First-principles data

compound, symmetry, case, theory, surface energy per unit area [J m-2]
Ho2Ir, Pnma, (201) surface, r²SCAN, 1.18
pyrite-type nickel diphosphide, -, "(1 1 1) facet, no spin", r²SCAN, 1.43